When HfNi2P2 [No. 139] is calculated with WC, the density of states within about 0.2 eV of the Fermi level is 0.371 states/eV per atom.
We ran DD-RSH-CAM on monoclinic Ga2Se3 (+1.5% biaxial strain in the (010) plane) and found that its computed band gap is 2.35 eV. In the lab, unstrained Ga2Se3 (β, Cc) shows a band gap of 1.98 eV (300 K, electrical).
We ran DFT (PBEsol) on BaPbSn2F8 [No. 44] and found that its longitudinal speed of sound in a polycrystal is 3.406 km/s, its transverse speed of sound in a polycrystal is 1.743 km/s and its elastic Debye temperature is 222.3 K.
We ran r2SCAN meta-GGA on Ti4WRu3 [No. 139] and found that its density of states within about 0.2 eV of the Fermi level is 0.716 states/eV per atom.